First-principles data

Compound; Symmetry; System; Theory; Remark; Result; experiment
SnSrO₂; Pmmn, orthorhombic; -; PBEsol; -; reciprocal of the direction-averaged inverse hole effective mass 1.591 m_0; -
MnTiBa₂O₆; Fm3̄m, cubic; -; PBEsol; not the ground state; "arithmetic mean of the Voigt and Reuss shear moduli 116.8 GPa; Hill-averaged Young's modulus 288.3 GPa; C11 312.0 GPa; C12 115.5 GPa; C44 131.1 GPa; max. atomic spin moment ms 2.436 Bohr magnetons"; -
WTa₃; Cmcm, orthorhombic; -; HSE06; -; computed VBM–CBM gap 0.00 eV; -
NaHSe (sodium hydrogen selenide); Amm2, orthorhombic; -; HSE06; -; average electron effective mass 0.29 m_0; -
Ti₃W₆AlTa₂; Imm2, orthorhombic; -; PBEsol; -; formation energy from the elements -0.04 eV per atom; -
V₆Ge₂P; P6̄2m, hexagonal; -; PET-OMat-S (machine-learned potential); without LO-TO splitting; highest-frequency Γ mode without LO–TO splitting 494 cm-1; -
chalcopyrite-type CuPN₂; -; uniaxial strain ε = -1.2% along [001]; r2SCAN; -; static dielectric constant κ 10.3; -
B2 InPd; -; under biaxial strain of +2% in the (111) plane, other dimensions fixed; PBEsol; without LO-TO splitting; highest-frequency Γ mode without LO–TO splitting 141 cm-1; -
Al₃AsSb₂; Imm2, orthorhombic; -; r2SCAN; -; distance from As to its farthest first-shell neighbor 2.517 angstrom; -
Li₅GaO₄ (pentalithium gallate); P2/m, monoclinic; -; DD-r²SCANH; -; computed VBM–CBM gap 7.35 eV; -
PbGaHf₄; I422, tetragonal; in the Hf₄AlPb lattice; r2SCAN; without LO-TO splitting; highest-frequency Γ mode without LO–TO splitting 241 cm-1; -
SiGeO₄; Cc, monoclinic; under biaxial strain of +1.6% in the (001) plane, other dimensions fixed; r2SCAN; -; minimum first-shell coordination distance d_min of Si 1.619 angstrom; -
In₂Ge₂ScGaS₆; C2, monoclinic; -; PET-MAD-S 1.6 (machine-learned potential); -; minimum optical phonon frequency ω_min at the Γ point (imaginary modes negative) -126.9 cm-1; -
BeO; P42/mnm; +4.5% uniaxial strain along [100]; r²SCAN+D3(BJ); -; "minimum optical phonon frequency ω_min at the Γ point (imaginary modes negative) 202.3 cm-1; relative permittivity εr (electronic contribution, averaged over directions) 2.895; static refractive index n(0) averaged over directions 1.701"; "unstrained BeO (P63mc): electronic permittivity 2.9 (square of refractive index); unstrained BeO (hexagonal, P63mc): refractive index 1.719 (293 K)"
AlCaSb; I4/mmm, tetragonal; -; PET-OMAD-S (machine-learned potential); -; formation energy from the elements -0.57 eV per atom; -
PdO2; R-3m; -; optPBE-vdW; -; bulk modulus K 66 GPa; -